{"compound": "As9F", "space_group": "R3", "method": "r2SCAN+rVV10", "formation energy per atom [eV/atom]": -0.2}
{"compound": "Sr5C2Te", "space_group": "No. 8", "method": "DFT-r2SCAN", "formation energy per atom [eV/atom]": -0.4}
{"compound": "Nb10Mo2Sb4H", "space_group": "No. 115", "method": "DFT-r2SCAN", "formation energy per atom [eV/atom]": -0.3}
{"compound": "Ca2Mg3CdNiS7", "space_group": "R3m", "method": "DFT-r2SCAN", "formation energy per atom [eV/atom]": -1.5}
{"compound": "LiB2O2N", "space_group": "No. 119", "method": "DFT-r2SCAN", "formation energy per atom [eV/atom]": -2.0}
{"compound": "Ti2Zn3Sn", "space_group": "I4/mmm", "method": "DFT-r2SCAN", "formation energy per atom [eV/atom]": -0.3}
{"compound": "Ni2In2O5 (nickel indium oxide)", "space_group": "No. 13", "method": "r2SCAN+U", "formation energy per atom [eV/atom]": -1.6}
{"compound": "Ta4Mo8Ga3AlB16", "space_group": "No. 47", "method": "DFT-r2SCAN", "formation energy per atom [eV/atom]": -0.5}
{"compound": "ZrTi2C3 (zirconium titanium carbide)", "space_group": "No. 164", "method": "DFT-r2SCAN", "formation energy per atom [eV/atom]": -0.9}
{"compound": "Hg2OS", "space_group": "No. 143", "method": "r2SCAN+rVV10", "formation energy per atom [eV/atom]": -0.4}
{"compound": "MgTa2O5 (magnesium tantalum oxide)", "space_group": "No. 29", "method": "DFT-r2SCAN", "formation energy per atom [eV/atom]": -3.0}
{"compound": "Ag2InGe (silver indium germanide)", "space_group": "No. 51", "method": "DFT-r2SCAN", "formation energy per atom [eV/atom]": 0.1}
{"compound": "Al4GeC2", "space_group": "No. 62", "method": "DFT-r2SCAN", "formation energy per atom [eV/atom]": 0.0}
{"compound": "NiB8", "space_group": "R-3m", "method": "DFT-r2SCAN", "formation energy per atom [eV/atom]": 0.2}
{"compound": "YPtTiTe5 (yttrium platinum titanium telluride)", "space_group": "No. 143", "method": "r2SCAN+rVV10", "formation energy per atom [eV/atom]": -0.9}
{"compound": "Cu2ZnAs2 (copper zinc arsenide)", "space_group": "No. 63", "method": "r2SCAN+rVV10", "formation energy per atom [eV/atom]": 0.1}
{"compound": "CmPS3", "space_group": "No. 14", "method": "r2SCAN+rVV10", "formation energy per atom [eV/atom]": -1.2}
{"compound": "Bi2NiS5 (bismuth nickel sulfide)", "space_group": "No. 2", "method": "r2SCAN+rVV10", "formation energy per atom [eV/atom]": -0.4}
{"compound": "Ba2NiGe2P5", "space_group": "No. 2", "method": "DFT-r2SCAN", "formation energy per atom [eV/atom]": -0.6}
{"compound": "CeMnFeB6", "space_group": "Imm2", "method": "DFT-r2SCAN", "formation energy per atom [eV/atom]": -0.5}
{"compound": "HfSbPS6", "space_group": "No. 4", "method": "r2SCAN+rVV10", "formation energy per atom [eV/atom]": -0.8}
{"compound": "MgNi4S5 (magnesium nickel sulfide)", "space_group": "No. 20", "method": "r2SCAN+rVV10", "formation energy per atom [eV/atom]": -0.7}
{"compound": "CaZn11", "space_group": "Pm-3m", "method": "DFT-r2SCAN", "formation energy per atom [eV/atom]": -0.2}
{"compound": "intermetallic Ca3RhBi3", "space_group": "No. 31", "method": "DFT-r2SCAN", "formation energy per atom [eV/atom]": -0.8}